Calculated properties

When HfZrCo2Pt2Zn2 (P-4m2) (in the HfZrCo2Ni2Zn2 lattice) is calculated with PBEsol+DMFT, the maximum long-time d-shell magnetic moment in the paramagnetic phase is 0.472 μB, the maximum instantaneous local moment of a d shell is 1.424 μB and the quasiparticle mass enhancement is 1.627. When InGaAlSb3 (Cm) (uniaxial strain ∥ [001]: +3%) is calculated with evGW0@r2SCAN, the calculated energy gap is 1.03 eV.